Compound, Symmetry, Theory, Result
ErNa3Cl6, "Fddd, No. 70", r²SCAN+rVV10, D_calc 2.94 g/cc; decomposition energy (negative if stable) 9 meV per atom
In7Rh3, "Im-3m, No. 229", r²SCAN, D_calc 8.85 g/cc; decomposition energy (negative if stable) 44 meV per atom; cohesive energy Ec 3.68 eV per atom; total DOS at the Fermi energy 0.50 per eV per atom
SnGeS2, "P21/m, No. 11", rev-vdW-DF2, D_calc 4.71 g/cc
BaSiAs2, I-4m2, r²SCAN, D_calc 5.12 g/cc; decomposition energy (negative if stable) 185 meV per atom; cohesive energy Ec 3.74 eV per atom